Computed values

[PBEsol] NiFe, film, in (001) orientation,, approximately 9 Å in thickness, {10-10}-oriented with respect to the parent hexagonal axes: lattice constant a = 2.477 Å, lattice constant b = 4.068 Å, mean distance to the nearest neighbour = 2.427 Å, height between the outermost atoms = 6.898 Å
[PBEsol] HfSiO (space group P4/nmm), N-on-O substitution (NO), 1 out of 8: lattice constant a = 3.258 Å, lattice constant c = 7.190 Å, mean distance from the doped site to its 5 nearest neighbours = 2.280 Å, change in volume per atom = -0.132 %
[r²SCAN+D3(BJ)] TaMoS3Se (space group P3m1), Sc-on-Ta substitution (ScTa), 1 out of 4: lattice constant a = 3.311 Å, lattice constant c = 12.39 Å, mean distance from the doped site to its 6 nearest neighbours = 2.522 Å, change in volume per atom = 1.817 %
[PBE+D3(BJ)] ordered SnS0.25Se1.75 (space group P3m1), Cl-on-Se substitution (ClSe) (site 5 of 7), 1 out of 21: lattice constant a = 3.828 Å, lattice constant c = 23.92 Å, mean distance from the doped site to its 3 nearest neighbours = 2.808 Å, change in volume per atom = 0.518 %